Calculated properties

| Crystal | Space group | Case | Functional | Volume [Å³/atom] |
|---|---|---|---|---|
| C1 Nb1 P1 V1 | No. 187 | -1.6% biaxial strain in the (10-10) plane | PBEsol | 11.8 |